{"formula": "aqueous [Ga(C6H5O)(H2O)5]²⁺", "case": "octahedral, singlet, ligand bound by 1 phenolic O; ligand, in any protonation state: phenolate", "xc": "B3LYP-D4/C-PCM with 12 explicit outer waters", "mean bond length from Ga to the ligand's phenolic O [Å]": 1.930, "mean bond length from Ga to water [Å]": 2.023, "number of hydrogen bonds donated to the outer waters": 10, "number of hydrogen bonds accepted from the outer waters": 2}